Computed values

| Compound | Space group | Case | Theory | Remark | Substitution energy E<sub>sub</sub> [eV] |
|---|---|---|---|---|---|
| orthorhombic Pb<sub>5</sub>Sn<sub>3</sub>S<sub>4</sub>Se<sub>4</sub> | No. 25 | point defect Ga<sub>Sn</sub> (site 3 of 3), 1 in 6 | r2SCAN+rVV10+SOC | doubtful: it includes the strain energy of another functional's geometry | 0.5 |
| Ga2TeS | - | Sn substituting for Ga (next to 1 Ga and 3 Te) in a sheet, 1 in 18 | MACE-MPA-0 (machine-learned potential) | - | 0.6 |
| tetragonal ScFeGe | No. 129 | point defect Co<sub>Fe</sub>, 1 in 8 | GGA-PBEsol | - | -0.3 |
| α-WP<sub>2</sub> | - | point defect Sn<sub>P</sub> (8-fold site), 1 in 24 | r2SCAN+SOC | doubtful: it includes the strain energy of another functional's geometry | 1.8 |